{"formula": "YCr4C4(001)", "sg": "I4/m, tetragonal", "case": "terminated by YCr4C4 over YCr4C4", "xc": "r2SCAN", "surface formation energy [J/m^2]": 2.31}
{"formula": "cubic perovskite potassium nickel trifluoride(110)", "case": "terminated by half a layer of F over KNiF", "xc": "r²SCAN+U", "surface formation energy [J/m^2]": 0.82}
{"formula": "BaNdInO4(100)", "sg": "P2_1/c, monoclinic", "case": "terminated by O over Ba", "xc": "r2SCAN", "surface formation energy [J/m^2]": 1.20}
{"formula": "Ba2BiInSe5(010)", "sg": "Cmc2_1, orthorhombic", "case": "terminated by Se over Se", "xc": "r²SCAN+rVV10", "surface formation energy [J/m^2]": 0.56}
{"formula": "La2TeF4(10-14)", "sg": "R-3m, rhombohedral", "case": "terminated by F over F and La", "xc": "r2SCAN", "surface formation energy [J/m^2]": 0.64}
{"formula": "Zr5Al3(0001)", "sg": "P6_3/mcm, hexagonal", "case": "terminated by half a layer of Zr over Zr3Al3", "xc": "r2SCAN", "surface formation energy [J/m^2]": 1.71}
{"formula": "CsV3O6(SeO3)2(10-10)", "sg": "P6_3, hexagonal", "case": "terminated by 2 O over O", "xc": "r2SCAN", "surface formation energy [J/m^2]": 0.45}
{"formula": "Y4SnTe3", "sg": "I4/mmm", "case": "(101) surface, ending in half a plane of YTe over YTe and YSn", "xc": "r²SCAN+rVV10", "surface formation energy [J/m^2]": 0.88}
{"formula": "ZnRuO4(001)", "sg": "P2/c, monoclinic", "case": "terminated by O over O", "xc": "r2SCAN", "surface formation energy [J/m^2]": 0.96}
{"formula": "SrAg2", "sg": "Imma", "case": "(001) surface, ending in 2 Ag over Sr", "xc": "r2SCAN", "surface formation energy [J/m^2]": 0.80}
{"formula": "Sc5In2Te2(110)", "sg": "Cmce, orthorhombic", "case": "terminated by half a layer of Sc over Sc and In", "xc": "r2SCAN", "surface formation energy [J/m^2]": 1.08}
{"formula": "SmRh3C(111)", "sg": "Pm-3m, cubic", "case": "terminated by half a layer of C over SmRh3", "xc": "r2SCAN", "surface formation energy [J/m^2]": 1.74}
{"formula": "cesium tetrachloroferrate(III) (CsFeCl4)", "sg": "Pnma, orthorhombic", "case": "(001) surface plane, terminated by Cl over Cl and CsCl2", "xc": "r²SCAN+U+rVV10", "surface formation energy [J/m^2]": 0.14}
{"formula": "Mg2RhZn(110)", "sg": "Cmcm, orthorhombic", "case": "terminated by half a layer of Zn over Mg", "xc": "r2SCAN", "surface formation energy [J/m^2]": 1.37}
{"formula": "NiP4O11", "sg": "P21/c", "case": "(10-1) surface, ending in half a plane of O over half a plane of O, PO, P, PO, half a plane of O, 2 O, half a plane of O, 2 O, O, P, Ni, Ni, P, O, 2 O, 2 O, 2 O, 2 O, PO, P, PO, PO, P, PO, 2 O, 2 O, 2 O and 2 O", "xc": "r²SCAN+U", "surface formation energy [J/m^2]": 0.82}
{"formula": "CuGa2AsSe2(100)", "sg": "I-4m2, tetragonal", "case": "terminated by CuGa2AsSe2 over CuGa2AsSe2", "xc": "r2SCAN", "surface formation energy [J/m^2]": 0.57}